Computed values

compound; case; method; remark; result
OH/NH-terminated β-Si3N4(0001) (6.0 OH nm⁻², 6.0 NH nm⁻²); band of the symmetric C-H stretch of CH3 bonded to N (6 modes per cell) at the reacting site after the step O-H* + Hf(NMe2)4 → O-Hf(NMe2)3* + HNMe2, 1.5 nm² surface cell; PBEsol; "not checked against measurements; the product may have lower forms; rough, from few k-points"; infrared intensity (per cell, summed over both in-plane directions) 460 km/mol
amorphous InGaZnO4 with 6.9 OH/nm²; "band of the O-H stretch of weakly hydrogen-bonded OH bonded to Ga and In (one mode per cell) at the reacting site after the step O-H* + O-Si(SiCl3)Cl2* → (O)2Si(SiCl3)Cl* + HCl (earlier: Si2Cl6 binds at O-H and loses Cl as HCl; SiCl3 = trichlorosilyl), 1.2 nm² surface cell"; PBEsol; "not checked against measurements; one small patch, and a learned potential made the glass; another conformer than in r2SCAN+rVV10; a dipole slope is far from the other methods'; the product may have lower forms"; infrared intensity (per cell, field normal to the surface) 21 km/mol
amorphous SiO2 with 4.1 OH/nm²; band of the O-H stretch of hydrogen-bonded OH bonded to Si (one mode per cell) at the reacting site after the step O-H* + SiMe3Cl → O-SiMe2Cl* + CH4, 1.5 nm² surface cell; PBEsol; "not checked against measurements; one small patch, and a learned potential made the glass; the product may have lower forms"; infrared intensity (per cell, field normal to the surface) 76 km/mol
surface-hydroxylated α-Al2O3(0001) with bridge-bonded OH at an areal density of 15.3 nm⁻²; "band of the torsion of CH3 bonded to Si (mixed with the skeletal bend at OH bonded to two Al; 3 modes per cell) at the reacting site before the step O-SiMe3* + ZnEt2 → O-ZnEt* + SiMe3Et (earlier: SiMe3(NMe2) binds at O-H and loses NMe2 as HNMe2), 1.4 nm² surface cell"; rev-vdW-DF2; "not checked against measurements; less sure, as it couples to atoms that were held"; infrared intensity (per cell, field normal to the surface) 7.8 km/mol
Si(100)-(2×1) surface made up of H–Si–Si–NH2 dimers with all NH2 groups on one side of the row; band of the Si-N stretch of NH bonded to Hf and Si (one mode per cell) at the reacting site after the step N-H* + HfCl4 → N-HfCl3* + HCl, 1.2 nm² surface cell; rev-vdW-DF2; "not checked against measurements; the product may have lower forms"; infrared intensity (per cell, field normal to the surface) 68 km/mol
H/Ge(100)-(2×1) at 1 ML coverage (one H on each dimerized Ge); "band of the skeletal bend at N bonded to two C and Hf (mixed with the skeletal bend at Hf bonded to Ge and three N; the higher in wavenumber of 2 such; one mode per cell) at the reacting site after the step Ge-H* + Hf(NEtMe)4 → Ge-Hf(NEtMe)3* + HNEtMe, 1.3 nm² surface cell"; PBEsol; "not checked against measurements; the product may have lower forms"; infrared intensity (per cell, field normal to the surface) 0.8 km/mol
bare Ru(0001); band of the Ru-F stretch of F bonded to Ru and W (2 modes per cell) at the reacting site after the step WF4* → WF3* + F* (earlier: WF6 dissociates at its bond to F, then the fragment gives F to the face), 1.0 nm² cell; rev-vdW-DF2; "not checked against measurements; the product may have lower forms"; infrared intensity (per cell, field normal to the surface) 7.5 km/mol
hydroxylated (-111)-oriented monoclinic HfO2 surface with 2.3 × 10¹⁴ terminal and 2.3 × 10¹⁴ bridging OH per cm²; "band of the W-F stretch of F bonded to Hf and W (mixed with the Hf-F stretch of F bonded to Hf and W; skeletal bend at W bonded to five F and two O; one mode per cell) at the reacting site after the step O-H* + WF6 → O-WF5* + HF, 1.3 nm² surface cell"; r2SCAN+rVV10; "not checked against measurements; other bonds also changed, which the equation doesn't show; the product may have lower forms"; infrared intensity (per cell, field normal to the surface) 3.2 km/mol
clean (111) surface of iridium; "band of the skeletal bend at CH bonded to two C and Ir (mixed with the symmetric Ir-C stretch of CH bonded to two C and Ir; the 4th highest in wavenumber of 4 such; 2 modes per cell) at the reacting site after the step RuCp2 → Ru(C5H5)* + C5H5*, 1.0 nm² surface cell"; r2SCAN+rVV10; "not checked against measurements; the product may have lower forms"; infrared intensity (per cell, field normal to the surface) 0.0 km/mol